Calculated properties

Within r²SCAN with HSE06 band edges, N_O in Sc3GaO6 (R-3, rhombohedral) (Wyckoff position 18f (0.03, 0.21, 0.4)) is found to have a unpaired electrons (charge +3) of 0.00, a unpaired electrons (charge +2) of 1, a unpaired electrons (charge +1) of 0.00, a unpaired electrons (charge 0) of 1 and a unpaired electrons (charge -1) of 0.00.
Ga(SO4)F(001) (C2/c, monoclinic) (terminated by a half-occupied layer of Ga over O, from the bulk band edges) was studied in HSE, where its electron affinity equals 4.41 eV.